We ran r2SCAN on Cd7HgTe8 in F-43m and found that its isotropic average of the static dielectric tensor is 11.7, its average polar optical phonon (POP) energy is 18 meV and its average phonon energy is 12 meV. When strontium dialuminate in C2/c is calculated with r2SCAN, the isotropic average of the static dielectric tensor is 7.1, the average polar optical phonon (POP) energy is 63 meV and the average phonon energy is 57 meV.